First-principles data

Sr3Pd4Bi2Sb2 in P-3m1, #164
functional: r2SCAN+rVV10
volume: 25.2 Å³ per atom

Sm(NH2SO3)3·2H2O in P-1, #2
functional: r2SCAN+rVV10
volume: 9.8 Å³ per atom

RbInThCl6 in P-31c
functional: r2SCAN+rVV10
volume: 34.8 Å³ per atom

La5Cu6O4S7 in Imma, #74
functional: r2SCAN
volume: 17.7 Å³ per atom

BaCuSnSb in Cmcm, #63
functional: r2SCAN+rVV10
volume: 27.0 Å³ per atom

Sr3ZnN in Pm-3m, #221
functional: r2SCAN+rVV10
volume: 28.4 Å³ per atom

Ta2MnFe5B2 in P4/mbm, #127
functional: r2SCAN
volume: 10.9 Å³ per atom

CaNi2Sn2 in C2/m, #12
functional: r2SCAN
volume: 20.2 Å³ per atom

Mn3RuRh12 in P4/mmm, #123
functional: r2SCAN
volume: 13.7 Å³ per atom

NaTlGeF6 in P312
functional: r2SCAN
volume: 17.2 Å³ per atom

Sc2ZrGa4 in I4/mmm, #139
functional: r2SCAN
volume: 18.6 Å³ per atom

TlPrMo2O8 in Pbcn, #60
functional: r2SCAN
volume: 16.8 Å³ per atom